Calculated properties

We ran r2SCAN ΔSCF on HSE06 geometries on a Si atom (bonded to 4 O at 1.53 to 1.69 Å; 1.5 Å from the defect's centre; 3.0 Å into the amorphous SiO2 from the interface) at an O dangling bond (backed by one Si) (charge -1; 3.6 Å into the amorphous SiO2 from the interface) in a stack of Si(110) with an overlayer of SiO₂ (model 2) (remark: atoms' shifts narrowly missed their lab check; one small model of the interface; the frozen core made Si's shifts 12% too large in test molecules; includes this model's interface dipole) and found that its ΔBE(Si 2p) vs. the interior mean of defect-free Si is 1.24 eV.

When a C atom (in C9H10O3Ru; bonded to O and Ru, and to 3 Ru of the surface) of reacted tricarbonyl(2,3-dimethylbutadiene)ruthenium (split into C8H10O2Ru (on Ru) and CO (on Ru)) on pristine Ru(0001) (coverage = 0.99/nm2) is calculated with r2SCAN+rVV10 (remark: other products may be lower), the C-O bond distance is 1.26 angstrom, the C-Ru bond distance is 2.05 angstrom, the shortest adsorbate–surface C–Ru distance is 2.11 angstrom, the maximum C–Ru bond distance to the substrate is 2.36 angstrom and the vertical position with respect to the top non-H surface atom prior to adsorption is 1.5 angstrom.

When the gas-phase reaction Ti(NHtBu)(OMe)3 → Ti(OMe)3 + NHtBu is calculated with a collision-limit estimate on ωB97M(2)//PBE0-D3(BJ) (remark: not checked against measurements), the log10 of the upper limit to the high-pressure-limit rate constant (s⁻¹) at 200 °C is -14.2, the log10 of the upper limit to the high-pressure-limit rate constant (s⁻¹) at 300 °C is -7.9 and the log10 of the upper limit to the high-pressure-limit rate constant (s⁻¹) at 400 °C is -3.5.

We ran ωB97M-V//PBE0-D3(BJ) on the gas-phase reaction ZnMe(vinyl) → ZnMe + vinyl (remark: not checked against measurements) and found that its bond dissociation enthalpy (BDE) at 298 K is 339.7 kJ/mol, its ΔG (298 K, 1 bar) is 294 kJ/mol, its ΔG (500 K, 1 bar) is 261 kJ/mol and its ΔG (700 K, 1 bar) is 229 kJ/mol.

We ran optB88-vdW on rev-vdW-DF2 geometries on an ordered monolayer of the phosphonic acid C18H39O3P (R-PO(OH)2 → RPO3H* + H*, R = octadecyl, H* on a surface anion) on adsorbate-free monoclinic WO₃(001) surface (1.84 molecules/nm², 1 per cell) (remark: not checked against measurements; protons moved, so the layer isn't quite the equation's product) and found that its per-molecule reaction energy ΔE_r (from the uncoated surface and gaseous reactant, ΔE_r < 0 favorable) is -3.98 eV.

When a surface N atom (bonded to 5 Ti, and to Hf of the adsorbate; level with the adsorbate-free surface's top heavy atom) beside the adsorbed product of the step HfCl3* → HfCl2* + Cl* (earlier: HfCl4 dissociates at its bond to Cl) on bare, unpassivated (100) TiN (coverage = 0.86/nm2) is calculated with r2SCAN on r2SCAN+rVV10 geometries (remark: the product may have lower forms), the Bader charge on N in the ground state is -1.84 e and the Bader charge of N with the core hole (hole charge included) is -1.51 e.

We ran DFT-PBEsol on amorphous Al3Sc (melt-quenched) (remark: a learned potential made the glass) and found that its density d is 2.88 g/cm3 and its volume change from the Pm-3m crystal with as many atoms (uncertain by 0.5 points or more) is 7.2 %.

We ran r2SCAN-D4//ωB97X-D3(BJ) on the gas-phase dissociation TaCl4(NMe2) → TaCl4 + NMe2 (remark: not checked against measurements) and found that its ΔE_diss(0 K) is 3.14 eV.

We ran DFT-r2SCAN on polar Pca2₁ ZrO₂ containing Er on 6.25% of cation sites together with compensating O-site vacancies on 1.56% of O sites ((001)-oriented film at -2% biaxial strain, single Zr₃₀Er₂O₆₃ special quasirandom structure) (remark: not checked against measurements) and found that its lattice parameter a is 5.189 angstrom, its lattice parameter b is 4.985 angstrom and its unit-cell parameter c is 5.192 angstrom.

When interstitial O in wurtzite GaN (P6₃mc) (charge -1, spin 1/2, about Cs symmetry, nucleus: Ga with 4 N at 1.83 to 1.97 Å, 1.83 Å from the atom with the most spin) is calculated with DFT-HSE06 (remark: this charge is never the stable one; the isotropic part lacks core polarization), the smallest-magnitude principal value of the ⁶⁹Ga hyperfine tensor is -83.7 MHz, the ⁶⁹Ga principal hyperfine coupling constant (second largest in magnitude) is -94.6 MHz and the ⁶⁹Ga A-tensor eigenvalue of largest magnitude is -95.4 MHz.

When randomly placed interstitial N atoms in Cu (Fm-3m) (12.0 per 100 lattice sites) is calculated with DFT-PBEsol, the crystallographic density D_x is 8.72 g/cm3 and the relative volume difference from the pristine crystal with the same number of sites (uncertain by 0.5 percentage points or more) is 9.8 %.

We ran ωB97M-V//ωB97X-D3(BJ) on the gas-phase dissociative electron attachment e⁻ + ZnEt(OSiMe3) → ZnEt⁻ + OSiMe3 (remark: not checked against measurements) and found that its thermodynamic energy threshold E_thr at 0 K is 3.76 eV.

When the gas-phase ion-pair formation e⁻ + ScH(vinyl)2 → Sc(vinyl)2⁺ + H⁻ + e⁻ is calculated with r2SCAN-D4//ωB97X-D3(BJ) (remark: not checked against measurements), the thermodynamic energy threshold E_thr at 0 K is 7.88 eV.

We ran B2GP-PLYP-D3(BJ)//ωB97X-D3(BJ) on the gas-phase ion-pair formation e⁻ + SiEt2Cl2 → SiEtCl2⁻ + C2H5⁺ + e⁻ (remark: not checked against measurements) and found that its thermodynamic energy threshold E_thr at 0 K is 9.71 eV.

We ran rev-vdW-DF2//r2SCAN+rVV10 on the etch step *AlF + HF(g) → *AlF-F + H (on 1 O) (HF splitting its H-F bond) on amorphous Al2O3 with 7.2 F per nm² (at a site with one Al that starts bonded to F at 1.78, O at 1.80, O at 1.88, O at 1.88 and O at 1.88 Å, 1.11 nm² cell) (remark: not checked against measurements; one patch of a glass that a learned potential made; one site of one small amorphous model; the surface is metastable, as it has a lower form) and found that its pre-reaction adsorption energy (negative = favorable) is -0.92 eV.

When Si dangling bond back-bonded to two Si and one O near the HfO₂/Si(001) interface (0.6 Å into the Si from interface 2, the lower (001) face of Si against HfO2, Fermi level at the VBM of Si, against H2 molecules) is calculated with HISS (remark: one site in one model; not checked against measurements), the formation energy starting from the H-saturated site, charge state q = +1 is 0.92 eV, the formation energy starting from the H-saturated site, charge state q = 0 is 1.39 eV and the formation energy starting from the H-saturated site, charge state q = -1 is 2.72 eV.